DFT results

- Rb2AsS3 [C2/m]: HSE calculated band gap 2.89 eV
- BaAuZn<sub>2</sub>Ge (110) [I4mm, no. 107]: r²SCAN surface energy 0.75 J m-2